Calculated properties

Task: estimate the r2SCAN + defect scattering theory result for Ni on Si's site in NiSi2 (Fm-3m) (remark: not checked against measurements; the real crystal may never be dilute in its defects).
Answer: Δρ0/c in the dilute limit 14.3 μΩ cm per at.%

Task: estimate the r2SCAN+rVV10 result for the reaction Al-N + H2O → Al-OH + H-N of one molecule with one Al-N bond in amorphous AlN network (at one 2.04 Å bond picked for a low transition state, with the attacked Al bonded to 4 N, and the leaving N to 4 Al at angles of 87°, 114° and 116° to the bond, at the transition state) (remark: a learned potential made the glass).
Answer: net charge on the attacked Al by Bader partitioning 2.43 e, QTAIM charge of the leaving N atom -2.34 e, Bader charge on the O atom of the molecule -1.40 e and net atomic charge of the transferred H from Bader analysis 0.61 e